{"formula": "tetragonal Ru3MnV4", "sg": "P4/mmm", "case": "99Ru Mössbauer spectrum", "xc": "r2SCAN meta-GGA", "⟨δ⟩ relative to Ru metal [mm/s]": 0.08}
{"formula": "orthorhombic IrRu3Zr4", "sg": "Pmmm", "case": "99Ru Mössbauer spectrum", "xc": "r2SCAN meta-GGA", "⟨δ⟩ relative to Ru metal [mm/s]": -0.07}
{"formula": "tetragonal Ru3TiZr2", "sg": "P4/mmm", "case": "99Ru Mössbauer spectrum", "xc": "r2SCAN meta-GGA", "⟨δ⟩ relative to Ru metal [mm/s]": -0.03}
{"formula": "monoclinic Ru3Sr2O8", "sg": "C2/m", "case": "99Ru Mössbauer spectrum", "xc": "r2SCAN meta-GGA", "⟨δ⟩ relative to Ru metal [mm/s]": -0.26}
{"formula": "trigonal Ru3ZrSc2", "sg": "P-3m1", "case": "99Ru Mössbauer spectrum", "xc": "r2SCAN meta-GGA", "⟨δ⟩ relative to Ru metal [mm/s]": -0.09}
{"formula": "tetragonal Ru3ZrHf2", "sg": "P4/mmm", "case": "99Ru Mössbauer spectrum", "xc": "r2SCAN meta-GGA", "⟨δ⟩ relative to Ru metal [mm/s]": -0.08}
{"formula": "Ta2Ru5P", "sg": "Pbam", "case": "99Ru Mössbauer spectrum", "xc": "r2SCAN meta-GGA", "⟨δ⟩ relative to Ru metal [mm/s]": -0.18}
{"formula": "Ti4WRu5", "sg": "P4/mmm", "case": "99Ru Mössbauer spectrum", "xc": "r2SCAN meta-GGA", "⟨δ⟩ relative to Ru metal [mm/s]": 0.03}
{"formula": "Sc3MgRu4", "sg": "R-3m", "case": "99Ru Mössbauer spectrum", "xc": "r2SCAN meta-GGA", "⟨δ⟩ relative to Ru metal [mm/s]": -0.20}
{"formula": "Nb6VRu5", "sg": "Cmmm", "case": "99Ru Mössbauer spectrum", "xc": "r2SCAN meta-GGA", "⟨δ⟩ relative to Ru metal [mm/s]": 0.05}
{"formula": "tetragonal Ru3CoLa4Si4", "sg": "P-4m2", "case": "99Ru Mössbauer spectrum", "xc": "r2SCAN meta-GGA", "⟨δ⟩ relative to Ru metal [mm/s]": -0.20}
{"formula": "orthorhombic Sn2Ru2La7", "sg": "Imm2", "case": "99Ru Mössbauer spectrum", "xc": "r2SCAN meta-GGA", "⟨δ⟩ relative to Ru metal [mm/s]": 0.20}
{"formula": "Sc2WRu3", "sg": "P-3m1", "case": "99Ru Mössbauer spectrum", "xc": "r2SCAN meta-GGA", "⟨δ⟩ relative to Ru metal [mm/s]": -0.05}
{"formula": "Tb3Ru4Si12", "sg": "Cmce", "case": "99Ru Mössbauer spectrum", "xc": "r2SCAN meta-GGA", "⟨δ⟩ relative to Ru metal [mm/s]": -0.28}
{"formula": "monoclinic Ru6Mn7", "sg": "C2", "case": "99Ru Mössbauer spectrum", "xc": "r2SCAN meta-GGA", "⟨δ⟩ relative to Ru metal [mm/s]": -0.14}
{"formula": "monoclinic Ru3La4", "sg": "C2/m", "case": "99Ru Mössbauer spectrum", "xc": "r2SCAN meta-GGA", "⟨δ⟩ relative to Ru metal [mm/s]": 0.06}